DFT results

crystal; space group; theory; remark; energy of mixing from MgAg2SnTe4 and MgAg2SnSe4 in the I-42m structure [meV/atom]
MgAg2SnTe3Se; Cm, #8; LDA; doubtful: it includes the strain energy of another functional's geometry; 4.507